Computed values

At the rev-vdW-DF2 level, the reaction Ru(CH2CHCHCH2)(PhEt)* → Ru(CH2CHCHCH2)* + PhEt* on Ru(0001) precovered with 7.5 NH per nm² (1.59 nm² cell, PhEt: ethylbenzene) (remark: the saddle is mainly another motion than the bond's breaking) shows a length of the breaking Ru-C bond in the transition state of 2.63 Å, a modulus of the imaginary harmonic frequency of the transition structure on a rigid slab of 91 cm^-1, a q_Bader(ads) at the TS of -0.59 e and a zero-point energy correction to the forward activation energy of -0.06 eV.